[HSE06] amorphous Si52La48 oxide (remark: a learned potential made the glass): calculated gap with tail states = 5.66 eV
[r2SCAN+rVV10] amorphous Si0.89Ca0.11O0.72N0.78 (remark: a learned potential made the glass): density = 2.820 g/cm³, Young's modulus = 154 GPa, mean coordination of the cations = 4.26, mean bond length = 1.821 Å, formation energy = -1.96 eV/atom
[r2SCAN with HSE06's shift] amorphous Ta72Ba28 oxide (remark: a learned potential made the glass): calculated Tauc gap = 4.86 eV, refractive index at 633 nm = 2.002
[r2SCAN] amorphous Ge23Sb11Se42S24 (remark: a learned potential made the glass): static dielectric constant = 9.64
[r2SCAN with HSE06's shift] amorphous As38Ge24Te38 (remark: a learned potential made the glass; this method failed a lab check: Tauc gap, between like materials): calculated Tauc gap = 0.695 eV
[r2SCAN+rVV10] amorphous Hf67La22Al11 oxynitride with 42% N (remark: a learned potential made the glass): density = 8.263 g/cm³, Young's modulus = 126 GPa, mean coordination of the cations = 5.69, mean bond length = 2.199 Å, formation energy = -2.80 eV/atom
[r2SCAN with HSE06's shift] amorphous 71HfO2–19.7SiO2–9.3Nb2O5 (mol%) (remark: a learned potential made the glass): calculated Tauc gap = 4.35 eV, refractive index at 633 nm = 2.018
[r2SCAN] amorphous Si49C40H11 (2.428 g/cc) (remark: a learned potential made the glass): static dielectric constant = 11.1
[r2SCAN] amorphous Si56La30Mg8K6 oxide (remark: a learned potential made the glass): static dielectric constant = 10.2
[r2SCAN] amorphous Ge45S33Te22 (remark: a learned potential made the glass): static dielectric constant = 19.2
[r2SCAN with HSE06's shift] amorphous As45Se35S20 (remark: a learned potential made the glass): refractive index at 1550 nm = 2.760
[r2SCAN+rVV10] amorphous Si70B16Ca14 oxynitride with 61% N (remark: a learned potential made the glass): mean bond length = 1.839 Å, formation energy = -1.77 eV/atom
[r2SCAN with HSE06's shift] amorphous Si46H30C24 (1.954 g/cc) (remark: a learned potential made the glass; this method failed a lab check: refractive index): refractive index at 633 nm = 2.762
[r2SCAN with HSE06's shift] amorphous 80Ta2O5–20La2O3 (mol%) (remark: a learned potential made the glass): calculated Tauc gap = 4.80 eV, refractive index at 633 nm = 2.093
[r2SCAN] amorphous Si0.79Al0.12Zr0.09O0.496N0.963 (remark: a learned potential made the glass): static dielectric constant = 9.57
[r2SCAN with HSE06's shift] amorphous 53Al2O3–47Y2O3 (mol%) (remark: a learned potential made the glass): calculated Tauc gap = 5.66 eV, refractive index at 633 nm = 1.834
[r2SCAN+rVV10] amorphous 81.7ZrO2–18.3Nb2O5 (mol%) (remark: a learned potential made the glass): density = 5.306 g/cm³, Young's modulus = 116 GPa, mean coordination of the cations = 6.40, mean bond length = 2.092 Å, formation energy = -3.39 eV/atom
[r2SCAN with HSE06's shift] amorphous Si53C33H14 (2.418 g/cc) (remark: a learned potential made the glass; this method failed a lab check: refractive index): refractive index at 633 nm = 3.117
[r2SCAN] amorphous Ge15As12In7Se66 (remark: a learned potential made the glass): static dielectric constant = 9.90
[r2SCAN with HSE06's shift] amorphous 38.7In2O3–22.6Ga2O3–38.7ZnO (mol%) (remark: a learned potential made the glass): refractive index at 633 nm = 2.063
[r2SCAN] amorphous Co75P25 (remark: a learned potential made the glass): density = 7.927 g/cm³, mean coordination = 11.8, mean bond length = 2.464 Å, formation energy = -0.163 eV/atom
[r2SCAN+rVV10] amorphous Si72N16H12 (2.440 g/cc) (remark: a learned potential made the glass): Young's modulus = 125 GPa, mean coordination = 3.82, mean bond length = 2.173 Å, formation energy = -0.0762 eV/atom, pressure = 2.2 GPa
[r2SCAN+rVV10] amorphous Al0.41Hf0.36Zr0.23O0.935N0.573 (remark: a learned potential made the glass): density = 6.491 g/cm³, Young's modulus = 157 GPa, mean coordination of the cations = 5.30, mean bond length = 2.041 Å, formation energy = -2.70 eV/atom
[r2SCAN+rVV10] amorphous Si56B32Ti12 oxide (remark: a learned potential made the glass): density = 2.214 g/cm³, Young's modulus = 46.0 GPa, mean coordination of the cations = 3.69, mean bond length = 1.581 Å, formation energy = -2.86 eV/atom
[r2SCAN with HSE06's shift] amorphous 9.9Nb2O5–6.4Al2O3–83.7TeO2 (mol%) (remark: a learned potential made the glass): calculated Tauc gap = 3.75 eV, refractive index at 633 nm = 2.115
[r2SCAN+rVV10] amorphous Sb30Te38Se32 (remark: a learned potential made the glass): density = 5.530 g/cm³, Young's modulus = 19.6 GPa, mean coordination = 2.48, mean bond length = 2.747 Å, formation energy = -0.0652 eV/atom
[r2SCAN with HSE06's shift] amorphous Ge45Se42Te13 (remark: a learned potential made the glass): refractive index at 1550 nm = 3.421
[r2SCAN+rVV10] amorphous Ge30As27Te43 (remark: a learned potential made the glass): density = 5.275 g/cm³, Young's modulus = 25.8 GPa, mean coordination = 2.89, mean bond length = 2.599 Å, formation energy = 0.0726 eV/atom
[r2SCAN] amorphous Si91Ti9 oxynitride with 10% N (remark: a learned potential made the glass): formation energy = -2.688 eV/atom
[r2SCAN with HSE06's shift] amorphous 39.2B2O3–27.5Al2O3–33.3SiO2 (mol%) (remark: a learned potential made the glass): calculated Tauc gap = 7.10 eV, refractive index at 633 nm = 1.518
[r2SCAN+rVV10] amorphous B0.53Al0.31Si0.16O0.926N0.436 (remark: a learned potential made the glass): density = 2.434 g/cm³, Young's modulus = 104 GPa, mean coordination of the cations = 3.51, mean bond length = 1.609 Å, formation energy = -2.18 eV/atom
[r2SCAN with HSE06's shift] amorphous La0.75Mg0.25O1.123N0.168 (remark: a learned potential made the glass): calculated Tauc gap = 3.19 eV, refractive index at 633 nm = 2.146